When Sn₅C₃Si₂ [Imm2] is calculated with r²SCAN, the theoretical bandgap energy is 0.00 eV.

When Mg2ZrPbO6 [R3] (on the lattice of Mg2ZrSnO6) is calculated with MACE-MPA-0 (machine-learned potential), the C44 is 78.23 GPa, the Poisson's ratio from the Hill-averaged bulk and shear moduli is 0.299, the longitudinal acoustic velocity (polycrystalline average) is 6.532 km s⁻¹, the speed of sound (shear waves, polycrystal) is 3.495 km s⁻¹ and the θ_D^el is 510.4 K.

When RbAlBiH [R3m] is calculated with TASK, the theoretical bandgap energy is 1.98 eV.

We ran Stillinger-Weber (force field) on Zn7HgSe7Te [P3m1] (-2% uniaxial strain along [0001]) and found that its strain-induced change in total energy is 2.336 meV atom⁻¹ and its uniaxial stress (tension positive) is -1.545 GPa.

When NbV₂As [Cmcm] is calculated with PET-MAD-S 1.6 (machine-learned potential), the G_H is 76.28 GPa, the Young's modulus (Voigt–Reuss–Hill average) is 200.8 GPa, the Poisson's ratio from the Hill-averaged bulk and shear moduli is 0.316, the longitudinal acoustic velocity (polycrystalline average) is 6.158 km s⁻¹, the speed of sound (shear waves, polycrystal) is 3.193 km s⁻¹ and the θ_D^el is 431.8 K.

When C₇H₆Cl₄N₂O₂ [Cc] (under an applied pressure of 2 GPa) is calculated with PBEsol+D3, the theoretical direct band gap is 2.709 eV.

When RuWO₅ [Amm2] (-0.75% equibiaxial strain in (100)) is calculated with r²SCAN, the DOS within ~0.2 eV of E_F is 0.240 states/eV per atom, the strain-induced change in total energy is 2.938 meV atom⁻¹ and the direction-averaged in-plane stress σ_ip (positive for tension) is -4.306 GPa.

We ran PBEsol on SrCaZr2O6 [P4/mmm] and found that its volume per atom is 14.0 Å^3/atom.

When Ag₃GeF₇ [R3m] (uniaxially strained by -3% along [112̄0]) is calculated with evGW@r²SCAN, the theoretical direct band gap is 4.372 eV.

We ran PBEsol on La₃Co₇Pd₂ [R3̄m] and found that its enthalpy of formation is -0.12 eV/atom.

We ran PBEsol on Ni2GeS4 [Fd-3m] (+1.5% biaxial strain in the (001) plane) and found that its theoretical bandgap energy is 0.00 eV.

We ran rVV10 on C₉H₅N [P1̄] (under an applied pressure of 1 GPa) (remark: doubtful) and found that its electron band mass is 2.41 m_e.

When C₅H₅ClIN [P2₁/m] (uniaxially strained by -0.75% along [001]) is calculated with r²SCAN+D3(BJ) (remark: doubtful), the electron band mass is 2.72 m_e.

When arsenic selenide (As₂Se₃) [P3̄m1] is calculated with r²SCAN+D3(BJ), the a is 3.755 angstrom, the length of lattice vector c is 9.509 angstrom, the theoretical density is 5.532 g/cc and the mean nearest-neighbour (NN) spacing is 2.648 angstrom. In the lab, As2Se3 (amorphous, glass) shows a density of 4.64 g/cm³.

We ran revTPSS on scandium oxybromide (ScOBr) [C2/m] (remark: doubtful) and found that its harmonic mean of the directional hole effective masses is 1.305 m_e.

When TiPtO₄ [Cmmm] is calculated with LDA, the DOS within ~0.2 eV of E_F is 0.119 states/eV per atom.

We ran r²SCAN+rVV10 on a two-dimensional (2D) nanosheet of vanadium(III) chloride (VCl₃) (in the TiCl₃ lattice) and found that its ionization energy is 6.73 eV.

We ran r²SCAN on Cd₂Hg₃ZnS₆ [Cm] (under an applied pressure of 2 GPa) and found that its theoretical direct band gap is 0.701 eV.

We ran r²SCAN on BaVMnP2 [I-4m2] (-1.5% biaxial strain in the (001) plane) (remark: doubtful) and found that its DOS within ~0.2 eV of E_F is 0.385 states/eV per atom, its spin polarisation of the electronic states near the Fermi level is -35.95 % and its highest spin magnetic moment among all atomic sites is 2.975 μ_B.

When KGaGeO4 [C2] is calculated with vdW-DF2 (remark: doubtful), the harmonic mean of the directional hole effective masses is 4.920 m_e.

We ran HSE06 on Ge₃SeTe₂ [Pmmn] (-1% equibiaxial strain in (100)) and found that its theoretical bandgap energy is 0.61 eV.

We ran PBEsol on V₃Pt₅ [Cmmm] and found that its enthalpy of formation is -0.50 eV/atom.

We ran HSE06 on ScTa₄Fe₅ [P4/mmm] and found that its theoretical bandgap energy is 0.00 eV.

We ran r²SCAN on Al5P2AsSb2 [Cm] (remark: doubtful) and found that its electron band mass is 0.32 m_e.

When C₁₂H₁₀Cl₂HgN₂O₄ [P1̄] (under an applied pressure of 2 GPa) is calculated with SCAN, the theoretical direct band gap is 2.287 eV.

We ran r²SCAN+D3(BJ) on C₃₄H₂₄S₂ [C2/c] and found that its enthalpy of formation is -0.01 eV/atom.

We ran PBEsol on Al5N3PAs [Imm2] and found that its enthalpy of formation is -0.83 eV/atom.

We ran r²SCAN on CoNi7Si2Ge2 [Pm] (at 10 GPa) and found that its volume per atom is 10.6 Å^3/atom.

When Hf₄InC₂As [P6̄m2] is calculated with WC, the DOS within ~0.2 eV of E_F is 0.405 states/eV per atom.

When Sr2SnGeP4 [I-4] is calculated with MACE-MPA-0 (machine-learned potential), the enthalpy of formation is -0.54 eV/atom.

When barium manganese tungstate (Ba₂MnWO₆) [I4/mmm] is calculated with AK13 (remark: not the ground state), the total magnetic moment per atom is 0.50 Bohr magnetons per atom.

We ran PBEsol+DMFT on ZnNi₅ [Cmmm] (uniaxially strained by -1.5% along [100]) and found that its largest persistent d-electron local moment in the paramagnet is 0.250 μ_B, its largest unscreened (instantaneous) d-shell local moment is 1.012 μ_B and its effective mass enhancement is 2.033.